DFT results

We ran r2SCAN on scandium aluminum nitride (Sc2AlN3) (Immm, No. 71) ((001) plane strained biaxially by +1%, remaining dimensions unchanged) (remark: doubtful) and found that its electron band mass is 0.35 m₀.

When indium gallium sulfide (InGa3S4) (P3m1, No. 156) is calculated with LDA, the electron band mass is 0.15 m₀.

We ran PBE on gallium aluminum nitride (Ga3AlN4) (R-3m, No. 166) (+0.75% (0001) biaxial strain) and found that its electron band mass is 0.26 m₀.

When zinc tin oxide (ZnSnO2) (Imma, No. 74) is calculated with LDA, the electron band mass is 0.24 m₀.